formula; system; method; remark; result
Si(100)-(2×1), with one OH and one H on each dimer, and every OH on the same side of the row; "Al atom (in C2H6Al; bonded to 2 C, and to 2 O of the surface) of reacted AlMe3 (split into C2H7AlO (with OH from the slab, on O) and CH3 (on Si)), coverage 0.85 per nm²"; r2SCAN on r2SCAN+rVV10 geometries; other products may be lower; "net Bader charge of the aluminum atom in the ground state 2.37 e; QTAIM charge of Al in the presence of the core hole, including the hole's charge 2.58 e; number of electrons gained by the adsorbate on core-hole formation from Bader analysis, which overestimates the charge transfer 0.27"
H₂S on hydroxylated m-HfO₂ (-111) with 2.3 on-top OH, 2.3 bridging OH and 2.3 co-adsorbed H₂O molecules per nm²; coverage 0.76 per nm², reacted: split into SH (on Hf) and H (on O), 1 S-H bond opened; ωB97M-V//r2SCAN+rVV10; "not checked against measurements; other products may be lower"; reaction energy for chemisorption from the gas, with reaction at the surface (negative = exothermic) -0.76 eV
Ru(0001) surface with a 1/4 ML p(2×2) oxygen adlayer in hcp hollow sites; "Si atom (bonded to 3 H and N; Si-N 1.78 Å) of intact adsorbed trisilylamine, 0.99 nm⁻² coverage"; RPBE ΔSCF on r2SCAN+rVV10 geometries; "not checked against measurements; at best metastable, as a reacted form is lower"; Si 2p3/2 binding energy shift relative to Si bonded to 3 H and N in gas-phase SiH₃(NSi₂H₆), with the work function of the adsorbate-free surface added -0.98 eV
F in place of one Ru atom in the top plane of the Al/Ru-terminated RuAl(110) surface; F relaxes off the site; BEEF-vdW on rescaled rev-vdW-DF2 geometries; the same calculation in rev-vdW-DF2 missed its lab check on pure metals; "incorporation energy of F in place of Ru (F supplied by gaseous HF minus ½ H₂, displaced atom going to crystalline Ru) -0.69 eV; ΔE_seg (this site minus the equivalent site at 4.2 Å depth) -3.28 eV"
SiO₂; primary O recoil, α-quartz phase, one run, 35.7 eV primary knock-on atom with 2 bonds to Si, 180 atoms, T = 0 K, initial velocity along [-0.37 -0.63 1 -0.83] at 23° to one of its bond vectors, aimed 0.6 Å off the Si atom 1.5 Å ahead; r2SCAN molecular dynamics; -; "potential energy relative to the perfect crystal at 27.61 fs 22.79 eV; potential energy relative to the perfect crystal at 41.57 fs 21.64 eV; potential energy relative to the perfect crystal at 61.98 fs 22.55 eV; potential energy relative to the perfect crystal at 92.8 fs 19.70 eV; potential energy relative to the perfect crystal at 140.28 fs 20.77 eV; potential energy relative to the perfect crystal at 209.81 fs 17.31 eV"
amorphous InGaZnO4 (cooled at 3 K/ps); "O atom (bonded to 2 In and 2 Zn; 3.83 Å from the defect) at interstitial H (charge -1; as a hydroxyl; nearest metals Ga at 2.4 Å, Ga at 2.4 Å, Zn at 2.5 Å, In at 3.1 Å and In at 3.2 Å)"; LAK on r2SCAN geometries; "such values missed their lab check; a learned potential made the glass; metals trap two of the electrons, and in HSE06 such forms are almost never as stable as charge +1; includes a lasting rearrangement of the glass; the sign means little, as η is near 1"; ¹⁷O NMR quadrupolar coupling parameter C_Q -2.74 MHz
amorphous 3:1:2 indium-gallium-zinc oxide; "O atom (bonded to 2 In and 2 Zn; 3.85 Å from the defect) at an O vacancy (charge +2; the missing O was bonded to 3 In; nearest metals In at 2.1 Å, In at 2.2 Å, In at 2.6 Å, In at 2.7 Å and Zn at 3.6 Å)"; DFT-r2SCAN; "such values missed their lab check; a learned potential made the glass; the sign means little, as η is near 1"; "¹⁷O NMR quadrupolar coupling parameter C_Q 1.97 MHz; quadrupole asymmetry parameter η 0.92"
the reaction CH2NH* → CHNH* + H* on Mo(110); -; RPBE//rev-vdW-DF2; not checked against measurements; reaction energy at infinite separation of the adsorbed species -0.58 eV
amorphous Al₂O₃ with 7.2 OH/nm²; "reaction [CHO2]* + MoCl5 → Cl* + [CHO2]MoCl4* at a full inhibitor layer of HCOOH (bound by HCOOH + OH* → CHO2* + H2O; 4.5 per nm²), 1.11 nm² supercell"; optB88-vdW//r2SCAN+rVV10; "not checked against measurements; in the adsorbed product the ligand only bridges to the surface; one patch of a glass that a learned potential made; the slab has a lower form"; reaction energy from the separated reactants to the adsorbed products -0.62 eV
gas-phase ion-pair formation e⁻ + IrCp(CO)(NCMe) → Ir(CO)(NCMe)⁺ + Cp⁻ + e⁻; NCMe: acetonitrile; B2GP-PLYP-D3(BJ)//ωB97X-D3(BJ); not checked against measurements; thermodynamic energy threshold E_thr at 0 K 8.95 eV
β-Si₃N₄; As_N defect, N(6h) site, q = +2, off-site As resembling an interstitial-vacancy pair, phonon-electron scattering neglected, directionally averaged; PBEsol (partly with r2SCAN force constants) + T-matrix and Boltzmann transport; "the same calculation in r2SCAN missed its lab check on dopants that give free carriers; the defect's scattering is probably a little low; rough, as it's largely extrapolated to long waves; this method makes the pure crystal's conductivity far too high"; phononic thermal conductivity at room temperature with 1 × 10²¹ defects per cubic centimetre 15.4 W/mK
an O vacancy in amorphous In-Ga-Zn oxide (In:Ga:Zn = 2:1:2); 161-atom sample no. 6, Fermi level at the conduction band minimum, against ½O2; HSE06 (relaxed in HSE06); "a learned potential made the glass; not checked against measurements"; "formation energy of the most favorable site in the +2 charge state 1.72 eV; formation energy of the most favorable site in the 0 charge state 2.47 eV"
otherwise clean Ge(001)-(2×1) surface; "reaction GeH2* → GeH* + H* (decomposition of an adsorbed fragment; the group's H moves to a surface Ge atom that is two bonds from its site) bridging the two atoms of one dimer (Ge and Ge), 2.56 nm² surface cell"; r2SCAN+rVV10; -; "d(H–Ge) at the TS (bond formed) 1.76 Å; R(Ge-H) in the transition-state geometry, bond broken 2.01 Å; lower bound on the size of the imaginary frequency along the reaction coordinate at the TS 755 cm⁻¹"
freestanding monolayer 2H-WS₂ with NH₂ at the S site; -; DFT-HSE06; not checked against measurements; formation energy when neutral (from N2 gas, H2 gas and α-S) 1.76 eV